Li3PTe4 (Pmn21, No. 31)
functional: SOGGA
hole mass (harmonic mean over directions): 1.341 m_e

GaIn3Se3S (Pm, No. 6), 2D sheet, 1-layer slab
functional: r2SCAN+D4
hole mass (harmonic mean over directions): 3.687 m_e

gallium(III) selenide (C2/m, No. 12), 2D sheet, 2-layer stack
functional: DFT (LDA)
hole mass (harmonic mean over directions): 0.353 m_e

SnZnSeTe (P63mc)
functional: r2SCAN-L
hole mass (harmonic mean over directions): 0.276 m_e

Na5AsO4Te (P4/nmm, No. 129)
functional: DFT (r2SCAN)
remark: doubtful
hole mass (harmonic mean over directions): 1.889 m_e

BaAg2F12 (barium silver fluoride) (P-4m2, No. 115)
functional: vdW-DF-cx
remark: doubtful
hole mass (harmonic mean over directions): 2.131 m_e

K4ZnSb2 (potassium zinc antimonide) (R-3m, No. 166)
functional: DFT-PBEsol
remark: doubtful
hole mass (harmonic mean over directions): 1.629 m_e

Mg2MnGaN4 (Pmn21)
functional: DFT (r2SCAN)
hole mass (harmonic mean over directions): 1.345 m_e
largest spin moment on one atom: 1.708 μB

intermetallic Ta4Pt4Al3In (P-43m, No. 215)
functional: TASK
hole mass (harmonic mean over directions): 0.264 m_e

In2Ag2Se3S (Pc, No. 7)
functional: DFT (r2SCAN)
hole mass (harmonic mean over directions): 0.261 m_e
energy of mixing from AgInS2 and AgInSe2 in the Pna21 structure: 0.105 meV/atom

BeAg2SnS4 (beryllium silver tin sulfide) (I-4, No. 82)
functional: BEEF-vdW
remark: doubtful
hole mass (harmonic mean over directions): 0.599 m_e

In4SiCS2 (I-42m, No. 121)
functional: DFT (LDA)
hole mass (harmonic mean over directions): 0.663 m_e
shear modulus (Hill average): 30.94 GPa
Young's modulus (Hill average): 81.02 GPa
highest zone-centre vibration of the computed cell: 584.9 cm⁻¹
energy of mixing from In2CS and In2SiS in the P-4m2 structure: -2.741 meV/atom
Poisson's ratio (Hill average): 0.309

RaAs2O6 (P-31m, No. 162)
functional: HISS
remark: doubtful
hole mass (harmonic mean over directions): 1.230 m_e

sodium orthoantimonate (P4122, No. 91)
functional: DFT (r2SCAN)
remark: doubtful
hole mass (harmonic mean over directions): 7.056 m_e

SiC (R3m)
functional: TASK
hole mass (harmonic mean over directions): 0.667 m_e
measured: SiC (alpha, wurtzite, P63mc): hole mass 1 m_e (300 K)

LiCuAg2Cl4 (I-42m)
functional: SOGGA
hole mass (harmonic mean over directions): 2.127 m_e
median energy of the optical transitions: 7.868 eV
energy of mixing from LiAg3Cl4 and LiCu3Cl4 in the I-42m structure: 3.432 meV/atom

Sr3SSe2 (Immm, No. 71)
functional: DFT-PBEsol
hole mass (harmonic mean over directions): 0.430 m_e
shear modulus (Hill average): 30.84 GPa
Young's modulus (Hill average): 76.13 GPa
Poisson's ratio (Hill average): 0.234
longitudinal speed of sound in a polycrystal: 4.518 km/s

SiCN2 (Pmn21, No. 31)
functional: DFT-PBEsol
hole mass (harmonic mean over directions): 0.542 m_e
energy of mixing from CN and SiN in the Pnnm structure: 250.4 meV/atom

CsKNaP (cesium potassium sodium phosphide) (P-3m1, No. 164)
functional: DFT-PBEsol
remark: doubtful
hole mass (harmonic mean over directions): 1.187 m_e

CdAl4SbAs3Se (Pm)
functional: DFT-PBEsol
hole mass (harmonic mean over directions): 0.267 m_e

TlAsSe3 (P21, No. 4)
functional: DFT-PBEsol
hole mass (harmonic mean over directions): 0.602 m_e
shear modulus (Hill average): 7.05 GPa
Young's modulus (Hill average): 18.96 GPa
Poisson's ratio (Hill average): 0.345
longitudinal speed of sound in a polycrystal: 2.196 km/s

AlIn4P4Sb (Imm2, No. 44)
functional: DFT (r2SCAN)
remark: doubtful
hole mass (harmonic mean over directions): 0.186 m_e

BiRhBr6 (bismuth rhodium bromide) (C2, No. 5), 2D sheet, 2-layer stack
functional: r2SCAN+D3(BJ)
remark: doubtful
hole mass (harmonic mean over directions): 3.366 m_e

MgBeSn2P4 (I-4)
functional: DFT (r2SCAN)
hole mass (harmonic mean over directions): 0.281 m_e
shear modulus (Hill average): 39.63 GPa
Young's modulus (Hill average): 100.2 GPa
elastic constant C11: 103.2 GPa
elastic constant C12: 52.91 GPa
elastic constant C13: 52.71 GPa

Tl3OAt (P63/mmc, No. 194)
functional: DFT-PBEsol
hole mass (harmonic mean over directions): 0.269 m_e
shear modulus (Hill average): 13.23 GPa
Young's modulus (Hill average): 33.53 GPa
elastic constant C11: 41.29 GPa
elastic constant C12: 16.69 GPa

Ga3AlS4I4 (Cm, No. 8)
functional: r2SCAN+D3(BJ)
hole mass (harmonic mean over directions): 0.790 m_e
shear modulus (Hill average): 12.57 GPa
Young's modulus (Hill average): 30.80 GPa
energy of mixing from GaSI and AlSI in the Pmn21 structure: 0.761 meV/atom
Poisson's ratio (Hill average): 0.225

TaLaN2O (Fmmm, No. 69)
functional: hybrid DFT (HSE06)
remark: doubtful
hole mass (harmonic mean over directions): 2.505 m_e

USeO5 (P21/m)
functional: rVV10
hole mass (harmonic mean over directions): 2.535 m_e

BiAsTe3 (P21/m)
functional: DFT (r2SCAN)
hole mass (harmonic mean over directions): 0.481 m_e

CdPSe2S (C2/m, No. 12), 2D sheet, 2-layer stack
functional: r2SCAN+D3(BJ)-ATM
hole mass (harmonic mean over directions): 0.559 m_e

BiInSe3 (bismuth indium selenide) (Pnma, No. 62)
functional: DFT (r2SCAN)
hole mass (harmonic mean over directions): 1.364 m_e

ZnHgMgCdS4 (C2, No. 5)
functional: DFT-PBEsol
hole mass (harmonic mean over directions): 0.338 m_e
energy of mixing from CdHg2ZnS4 and CdMg2ZnS4 in the C2 structure: 2.390 meV/atom